Computed values

AgPt(SO4)2 [C2/m] was studied in r2SCAN meta-GGA, where its mean Bader basin volume (Ag) equals 19.7 Å³, its mean Bader basin volume (Pt) equals 14.5 Å³, its mean Bader basin volume (S) equals 3.8 Å³ and its mean Bader basin volume (O) equals 14.1 Å³.
Ca2PtAu3Ga4 [P-4m2] was studied in r2SCAN meta-GGA, where its mean Bader basin volume (Ca) equals 14.2 Å³, its mean Bader basin volume (Pt) equals 24.7 Å³, its mean Bader basin volume (Au) equals 26.9 Å³ and its mean Bader basin volume (Ga) equals 16.1 Å³.